First-principles data

Within DFT (r2SCAN), hexagonal Ca₂PtSi₃ (space group P6/mmm, No. 191) is found to have a B_0 of 81 GPa.
Within DFT (r2SCAN), cubic Y₃MgN (space group Pm-3m, No. 221) is found to have a crystal density of 4.36 g cm⁻³, an energy relative to the most stable decomposition products of 2 meV atom⁻¹, an E_coh of 4.60 eV per atom and a D(E_F) of 0.78 per eV per atom.